* AgTaTeO6 in P312: HSE06 hybrid DFT total magnetic moment per atom 0.00 μB/atom
* NbPtAl in F-43m: r2SCAN meta-GGA elastic shear modulus 81 GPa, elastic modulus (E) 211 GPa
* BaCaH4 in Pnma, (112) surface: r2SCAN meta-GGA IP 4.42 eV
* Pd5Ag4Al in Cmmm: r2SCAN meta-GGA density ρ 10.49 g cm⁻³, decomposition energy (negative if stable) 24 meV/atom, cohesion energy 3.83 eV/atom, total density of states (TDOS) at E_F 0.43 per eV per atom
* Li2MgZr2N4 in R-3m, neutral vacant nitrogen site (VN), N-rich growth conditions: r2SCAN meta-GGA energy of formation 4.01 eV
* SrZn4Se5 in P213: r2SCAN meta-GGA density ρ 5.12 g cm⁻³, decomposition energy (negative if stable) 78 meV/atom, cohesion energy 3.11 eV/atom
* BaAu2Sn in P63/mmc, (10-11) surface: r2SCAN meta-GGA (remark: perhaps lowered by a distortion) surface energy γ 0.66 J/m2
* SrSnSe2 in P4/mmm: r2SCAN+rVV10 total magnetic moment per atom 0.00 μB/atom
* YCuI4(001) surface in P4/nbm: r2SCAN+D4 surface energy γ 0.08 J/m2
* FeAlGe in I4mm: r2SCAN meta-GGA incompressibility 134 GPa
* YZr4O9 in P1: r2SCAN+rVV10 density ρ 5.82 g cm⁻³, decomposition energy (negative if stable) 85 meV/atom, cohesion energy 7.55 eV/atom
* W5ReSi12 in Cmmm: r2SCAN meta-GGA calculated E_g 0.00 eV
* LaY3Hf2Ta2N10(111) surface in P1: r2SCAN meta-GGA (remark: may be polar) surface energy γ 1.65 J/m2
* Pb4ScNb3O13 in R3m: HSE06 hybrid DFT calculated E_g 2.74 eV
* Cs4Ga3BTe8 in Cc: r2SCAN+rVV10 elongation of the equilibrium morphology 1.01
* Sc2ReSi2 in C2/m: r2SCAN meta-GGA average energy of a set of vacancies 2.04 eV
* MnBeZn4In12Sn6Sb24 in P1: r2SCAN+rVV10 incompressibility 48 GPa
* ZnMo2O7 in P21: r2SCAN, of the electrons alone, at long wavelengths index of refraction 1.768, birefringence 0.104
* Li3Ti3Ta5Ir8Si8(100) surface in Pmm2: r2SCAN meta-GGA work function 4.00 eV
* Nd2MgHfO6 in P21/c: r2SCAN meta-GGA (remark: 4f moments left out) total magnetic moment per atom 0.00 μB/atom
* Ga6Ge2BiAs3(100) surface in Cm: r2SCAN meta-GGA surface energy γ 0.46 J/m2
* cubic indium germanate(211) surface: r2SCAN+rVV10 IP 6.14 eV
* Zr6Pd16Si7(0001) surface in R3m: r2SCAN meta-GGA surface energy γ 1.61 J/m2
* orthorhombic lanthanum chromite: r2SCAN+U elastic shear modulus 99 GPa, elastic modulus (E) 252 GPa
* PmCd2F7 in P-1, (0001) surface: r2SCAN+rVV10 (remark: 4f levels left out) IP 8.40 eV
* SrMgTe2 in I4/mcm: r2SCAN+rVV10 heat of formation -1.44 eV/atom
* SrNi in P63/mmc: r2SCAN+rVV10 density ρ 4.32 g cm⁻³, decomposition energy (negative if stable) 8 meV/atom, cohesion energy 3.44 eV/atom, total density of states (TDOS) at E_F 0.45 per eV per atom
* CsIr4Ga2Si2 in P4/mmm: r2SCAN meta-GGA average volume per atom 19.4 Å³/atom
* La9Pt26B10 in I4mm: r2SCAN meta-GGA density ρ 14.18 g cm⁻³, decomposition energy (negative if stable) 43 meV/atom, cohesion energy 6.37 eV/atom, total density of states (TDOS) at E_F 0.20 per eV per atom
* Sr2ZrTiN4 in P4/nmm: r2SCAN meta-GGA average volume per atom 15.7 Å³/atom
* normal spinel magnesium orthotitanate: r2SCAN meta-GGA average volume per atom 10.5 Å³/atom
* Al2Si2O7 in P21/c, hydrogen interstitial defect (H(i)): r2SCAN meta-GGA H–host binding energy for a single guest atom -2.76 eV, relaxation volume of one H interstitial 3.0 Å³, H-induced change in net cell magnetic moment (one atom added) 1 μ_B